First-principles data

Formula; Space group; Method; Result
C2Ge2TaTi3; #156; r2SCAN; "D_calc 7.61 g/cm^3; ΔE vs. competing phases 6 meV per atom; E_coh 6.43 eV per atom; N(E_F) 0.40 per eV per atom"
strontium erbium sulfide SrEr2S4; #62; HSE06; ΔE_f -2.37 eV per atom